Computed values

Compound; Case; Functional; Remark; Result
bare molybdenum(110); "reaction MoCl5 → MoCl4* + Cl* at a full inhibitor layer of (dimethylamino)dimethyl(octyl)silane (bound by SiMe2(nOct)(NMe2) → SiC12H28N* + ½ H2; 2.6 per nm²), supercell area of 1.54 nm²"; optB88-vdW//r2SCAN+rVV10; "not checked against measurements; from a constrained structure, not a true saddle"; apparent activation energy relative to the separated reactants -0.71 eV
clean (100) surface of TiN; "reaction [C6H5O3P]H* + Ru(EtCp)2 → [C6H5O3P]Ru(EtCp)* + EtCpH (Ru(EtCp)2 = bis(ethylcyclopentadienyl)ruthenium) at a full inhibitor layer of phenylphosphonic acid (bound by PhPO3H2 → PC6H6O3* + ½ H2; 4.5 per nm²), less one molecule per cell,, 1.78 nm² supercell, gas pressure 10 Pa"; transition-state theory on rev-vdW-DF2//r2SCAN+rVV10; "not checked against measurements; a higher saddle may lie on the way; no saddle was found; the products lie above the transition state; with estimated vibrations"; log10 of the reactive uptake coefficient at 250 °C -25.8
hydroxylated hexagonal La2O3(0001), with 10.0 OH per nm²; reaction O-H* + Ru(tmm)(CO)3 → O-Ru(CO)3(tmm·H)* (Ru(tmm)(CO)3 = tricarbonyl(trimethylenemethane)ruthenium), 1.20 nm² cell, gas at 10 Pa; transition-state theory on r2SCAN+rVV10; "this method missed its lab check on sticking probabilities; includes a rearrangement of the surface; the saddle may be that of another motion; the slab has a lower form; the surface has many forms, and lower ones may exist; with estimated vibrations"; "log₁₀ of the Arrhenius prefactor for the surface reaction starting from the adsorbed state, in s⁻¹, at 250 °C 11.9; log10[k(250 °C)/s⁻¹] for the adsorbed precursor state reacting 2.8"
bare copper(111); "tetrakis(dimethylamido)hafnium adsorbed on a full inhibitor layer of butyltrihydroxysilane (bound by Si(nBu)(OH)3 → SiC4H11O3* + ½ H2; 5.4 per nm²), 1.48 nm² supercell, gas pressure 10 Pa"; transition-state theory on optB88-vdW//r2SCAN+rVV10; "not checked against measurements; the reference layer relaxed to a lower form; with estimated vibrations"; common logarithm of the fraction of sites occupied by the intact molecule at equilibrium at 250 °C, disregarding reactions -9.2
amorphous HfO2 with 6.7 OH per nm²; "reaction O-H* + Hf(MeCp)2Me2 → O-Hf(MeCp)Me2* + MeCpH (Hf(MeCp)2Me2 = dimethylbis(methylcyclopentadienyl)hafnium) at a full inhibitor layer of acetylacetone (enol) (bound by Hacac + OH* → C5H7O2* + H2O; 3.3 per nm²), less one molecule per cell,, 1.19 nm² cell"; optB88-vdW//r2SCAN+rVV10; "not checked against measurements; from a constrained structure, not a true saddle; one patch of a glass that a learned potential made"; "apparent activation energy relative to the separated reactants 2.97 eV; ΔE‡ (from the adsorbed state) 3.91 eV; change in transition-state energy on inhibition, inhibited minus uninhibited, most favourable site on each surface 3.18 eV"
bare ruthenium(0001); "reaction Hf(NMe2)4 → Hf(NMe2)3* + NMe2* (Hf(NMe2)4 = tetrakis(dimethylamido)hafnium) at a full inhibitor layer of octylphosphonic acid (bound by OctPO3H2 → PC8H18O3* + ½ H2; 5.7 per nm²), less one molecule per cell,, 1.57 nm² supercell, gas pressure 10 Pa"; transition-state theory on rev-vdW-DF2//r2SCAN+rVV10; "not checked against measurements; a surface atom is drawn up, over an unknown barrier; from a constrained structure, not a true saddle; the reference layer relaxed to a lower form; with estimated vibrations"; log10[k(250 °C)/s⁻¹] for the adsorbed precursor state reacting -76.2
bare tungsten(110); "reaction Si(OH)(OtBu)3 → Si(OH)(OtBu)2* + OtBu* (Si(OH)(OtBu)3 = tris(tert-butoxy)(hydroxy)silane) at a full inhibitor layer of butanethiol (bound by BuSH → C4H9S* + ½ H2; 6.1 per nm²), less one molecule per cell,, 1.48 nm² supercell, gas pressure 10 Pa"; transition-state theory on r2SCAN+rVV10; "not checked against measurements; a surface atom is drawn up, over an unknown barrier; from a constrained structure, not a true saddle; the reference layer relaxed to a lower form; with estimated vibrations"; "Arrhenius activation energy of the surface reaction starting from the adsorbed state at 250 °C 7.15 eV; log₁₀ of the Arrhenius prefactor for the surface reaction starting from the adsorbed state, in s⁻¹, at 250 °C 11.5; log10[k(250 °C)/s⁻¹] for the adsorbed precursor state reacting -57.4; log10 of the reactive uptake coefficient at 250 °C -71.0"
amorphous SiO2 after drying, with exposed, strained Si and a free OH coverage of 1.4 per nm²; reaction O-H* + Hf(MeCp)2Me(OMe) → O-Hf(MeCp)2Me* + MeOH (Hf(MeCp)2Me(OMe) = methoxo(methyl)bis(methylcyclopentadienyl)hafnium), supercell area of 1.45 nm²; HSE06-D3(BJ)//r2SCAN+rVV10; "r2SCAN+rVV10 missed its lab check on barriers; one patch of a glass that a learned potential made; the slab has a lower form"; "ΔE‡ (from the adsorbed state) 1.48 eV; apparent activation energy relative to the separated reactants -0.76 eV"
amorphous MoO3 with 4.1 OH/nm² (model of the native oxide on Mo); "reaction Ru(EtCp)2 → C14H17Ru* + H* (by C-H scission; Ru(EtCp)2 = bis(ethylcyclopentadienyl)ruthenium) at a full inhibitor layer of butylphosphonic acid (bound by BuPO3H2 + OH* → PC4H10O3* + H2O; 3.4 per nm²), supercell area of 1.46 nm²"; HSE06-D3(BJ)//r2SCAN+rVV10; "not checked against measurements; a structure isn't fully relaxed; from a constrained structure, not a true saddle; one patch of a glass that a learned potential made"; "apparent activation energy relative to the separated reactants 1.56 eV; ΔE‡ (from the adsorbed state) 2.18 eV; change in transition-state energy on inhibition, inhibited minus uninhibited, most favourable site on each surface 1.56 eV"
NH2/NH-terminated amorphous Si3N4 (4.3 NH2/nm², 4.3 NH/nm²); bis(hexafluoroacetylacetonato)copper adsorbed, supercell area of 2.33 nm²; optB88-vdW//r2SCAN+rVV10; "not checked against measurements; a lower, reacted state exists; one patch of a glass that a learned potential made; the slab has a lower form"; energy of molecular adsorption, with negative values meaning bound -1.86 eV